DFT results

[DFT-r2SCAN] ferroelectric LiNbO3 (R3c, #161), Ca dopant on a Li site (Ca_Li): QTAIM charge of the Ca atom with the defect in the +1 charge state = 1.57 e